Compound & Space group & Case & Theory & Result \\
\hline
trigonal Ag₃Sn₅Bi₂ & P3m1, trigonal & - & r2SCAN+rVV10 & atomic volume 29.6 A^3/atom \\
cubic Na₁₂Li₃Nb₄O₁₆ & I-43m, cubic & - & r2SCAN & ΔE_f -2.08 eV/atom \\
orthorhombic YCo₂Cu₃ & Cmmm, orthorhombic & - & PBEsol & atomic volume 13.7 A^3/atom \\
monoclinic Na₃Cu₃O₄ & C2/m, monoclinic & - & r2SCAN+U & decomposition energy ΔE_d (compound minus competing phases) 33 meV per atom \\
Ta2VO6 & P42/mnm & start: HSE06 & spin-polarised G0W0 from HSE06 & height of the lowest empty d state above the conduction band bottom from one-shot GW on top of HSE06 0.00 eV \\
monoclinic Ba₃Sn₃N₄ & P2₁, monoclinic & - & r2SCAN & crystal density 5.20 g/cm3; decomposition energy ΔE_d (compound minus competing phases) 37 meV per atom; cohesive energy E_c 4.09 eV/atom; density of states at the Fermi energy 0.19 per eV per atom \\
rhombohedral MnCo₂Ga₄ & R-3m, rhombohedral & - & r2SCAN & energy gain ΔE of the spin-spiral (SS) state vs. the lowest collinear state 0.0 meV per magnetic atom; spin-spiral rotation angle per unit length 0 ° per nm; spin-spiral turn angle between the closest neighbors that turn, measured from collinear alignment 0.00 degrees \\
orthorhombic ThZr₅Ni₂ & Amm2, orthorhombic & - & PBEsol & B_0 105 GPa \\
KHgSn & C2/m & (010) surface & r2SCAN+rVV10 & E_vac − E_F 3.18 eV \\
tetragonal SrSiAs₂ & I-42d, tetragonal & - & r2SCAN & crystal density 4.33 g/cm3; decomposition energy ΔE_d (compound minus competing phases) 31 meV per atom; cohesive energy E_c 3.80 eV/atom \\
monoclinic MnGa & P2₁, monoclinic & (001)-oriented surface & r2SCAN & E_vac − E_F 3.89 eV \\
triclinic BiRuO₅ & P-1, triclinic & - & r2SCAN+rVV10 & net magnetic moment μ 0.00 μB/atom \\